Simulation summary

Ga₅As₃Se₃ (Pmm2, No. 25), substitutional Sn on the Ga site (SnGa) (next to 3 As and 1 Se), 1-in-30 replacement by PBEsol+D3 (remark: doubtful: it includes the strain energy of another functional's geometry) => energy of substitution 1.41 eV
Si2Te2I (P-1), Ge substituting for Si (next to 1 Si and 3 Te), 1 in 12 by MACE-MPA-0 (machine-learned potential) (remark: doubtful: it includes the strain energy of another functional's geometry) => energy of substitution 0.12 eV
Ni3Bi2Se2 (I213), Te substituting for Se, 1 in 8 by r2SCAN+SOC (remark: doubtful: it includes the strain energy of another functional's geometry) => energy of substitution 0.68 eV
TlSnCl₃ (R3c, No. 161), substitutional S on the Cl site (SCl), 1-in-18 replacement by HSE06 => energy of substitution 2.40 eV
Zr₃AlC₂ MAX phase, substitutional In on the Zr site (InZr) (6-fold site), 1-in-18 replacement by r2SCAN => energy of substitution 5.38 eV
CdSe (Fm-3m), S substituting for Se, 1 in 27 by PBEsol => energy of substitution -0.11 eV
Hg₃ZnS₂Se₂ (Pmm2, No. 25), substitutional As on the Se site (AsSe), 1-in-8 replacement by LDA => energy of substitution 1.30 eV
Mo₇Ag (C2/m, No. 12), substitutional Au on the Ag site (AuAg), 1-in-4 replacement by r2SCAN => energy of substitution -0.76 eV
CrAu6In (P4/mmm), Fe substituting for Cr, 1 in 4 by HSE06 (remark: not the ground state; doubtful: the run may have ended in a false, metastable or unconverged electronic or spin state) => energy of substitution 0.53 eV
δ′-Ti₂N, substitutional Sr on the Ti site (SrTi), 1-in-20 replacement by PBEsol => energy of substitution 4.31 eV
NbS₃-I, substitutional W on the Nb site (WNb) (site 2 of 2), 1-in-8 replacement by HSE06+D3(BJ) => energy of substitution 2.62 eV
TiGe3O8 (Pmmm), Al substituting for Ge (site 2 of 3), 1 in 9 by r2SCAN+rVV10 => energy of substitution -1.89 eV
TaW3S5Se3 (P3m1), Nb substituting for W (site 1 of 3), 1 in 9 by BEEF-vdW (remark: doubtful: it includes the strain energy of another functional's geometry) => energy of substitution -1.07 eV
Nb5Si3 (Fmmm), Ir substituting for Nb (site 1 of 3), 1 in 20 by rMS-RPBEl (remark: doubtful: it includes the strain energy of another functional's geometry) => energy of substitution 0.34 eV
Pb₃Hf₂SnO₉ (P3m1, No. 156), substitutional Au on the Pb site (AuPb) (site 3 of 3), 1-in-9 replacement by r2SCAN+rVV10 => energy of substitution 4.54 eV
Hf2PdCu2 (P4/mbm), Cd substituting for Pd, 1 in 6 by HSE06 => energy of substitution 1.00 eV
CuBC4N4 (P-43m), Co substituting for Cu, 1 in 4 by r2SCAN => energy of substitution 0.66 eV
LaZn3In (C2/m), Ga substituting for Zn (4-fold site), 1 in 18 by r2SCAN => energy of substitution -0.44 eV
In₂S (R-3m, No. 166), substitutional Tl on the In site (TlIn) (3-fold site), 1-in-16 replacement by r2SCAN => energy of substitution 0.12 eV
Ga₅Al₂As₅Sb₂ (P1, No. 1), substitutional Hg on the Ga site (HgGa) (site 1 of 5), 1-in-10 replacement by r2SCAN (remark: doubtful) => energy of substitution 1.46 eV
AgAlO₂ (Pna2₁, No. 33), substitutional Na on the Ag site (NaAg), 1-in-8 replacement by SevenNet-0 (machine-learned potential) => energy of substitution -2.82 eV
Cu₂CdSiS₂Se₂ (C2, No. 5), substitutional Tl on the Cd site (TlCd), 1-in-4 replacement by PBEsol => energy of substitution 1.13 eV
MgSc₃N (P1, No. 1), substitutional S on the N site (SN) (site 2 of 2), 1-in-6 replacement by PBEsol => energy of substitution 0.63 eV
Cd₄S₃Te (R3m, No. 160), substitutional Cl on the S site (ClS) (site 2 of 3), 1-in-12 replacement by r2SCAN+rVV10 => energy of substitution 0.57 eV
Mg₂Pt₉Ag (P4/mmm, No. 123), substitutional Cu on the Mg site (CuMg), 1-in-4 replacement by PBEsol => energy of substitution 1.93 eV
B20 CoSi (P213), Bi substituting for Co, 1 in 16 by LAK (remark: doubtful: it includes the strain energy of another functional's geometry) => energy of substitution 8.64 eV
Au₇Zn (Fm-3m, No. 225), substitutional In on the Zn site (InZn), 1-in-4 replacement by LDA (remark: doubtful: it includes the strain energy of another functional's geometry) => energy of substitution -0.08 eV
Y6AuAg5 (P2/m), Ca substituting for Y (14-fold site), 1 in 12 by HSE06 => energy of substitution 0.26 eV
Zr₅Sn₃ (P6₃/mcm, No. 193), substitutional Sb on the Sn site (SbSn), 1-in-12 replacement by HSE06 (remark: doubtful: it includes the strain energy of another functional's geometry) => energy of substitution -0.51 eV
SiBiTe₃, substitutional Pb on the Bi site (PbBi) in a sheet, 1-in-6 replacement by r2SCAN+rVV10 (remark: doubtful: it includes the strain energy of another functional's geometry) => energy of substitution 0.19 eV
anticotunnite Mg₂Si, substitutional Pb on the Mg site (PbMg) (12-fold site), 1-in-16 replacement by PBEsol => energy of substitution 1.18 eV
PoSbI (C2/m, No. 12), substitutional Sn on the Sb site (SnSb), 1-in-12 replacement by LDA => energy of substitution 0.08 eV